Calculated properties

| formula | space group | system | theory | remark | result |
|---|---|---|---|---|---|
| Cr₄W₃V | P4/mmm | Ti_V center, site fraction 1/4 | DFT-PBEsol | - | electronic DOS in a window of about ±0.4 eV centered on the Fermi energy 0.595 states/eV per atom |
| Co₂MoTi₃Si₃(010) surface | Amm2 | 21.5 Å thick | optPBE-vdW | doubtful: it includes the strain energy of another functional's geometry | surface formation energy 2.60 J m⁻² |